Q: What does rev-vdW-DF2 give for CH<sub>2</sub>CHCHCH* dissociation to CHCHCHCH* + H* on the TiN(100) surface exposing both N and Ti (remark: not checked against measurements)?
A: The reaction energy E<sub>rxn</sub>, non-interacting separate adsorbates is 1.08 eV.

Q: What does optB88-vdW//rev-vdW-DF2 give for CH<sub>3</sub>N* dissociation to CH<sub>3</sub>* + N* on the NiSi(111) surface exposing both Ni and Si (remark: not checked against measurements)?
A: The reaction energy E<sub>rxn</sub>, non-interacting separate adsorbates is -0.48 eV.